First-principles data

r²SCAN run on MnGa2S4 in Pna21 finished: density = 3.52 g/cm³, energy above competing phases = -12 meV/atom, cohesive energy = 3.88 eV/atom; vs measured: density 3.54 g/cm³ (β, quenched from 950-1000 C, X-ray density)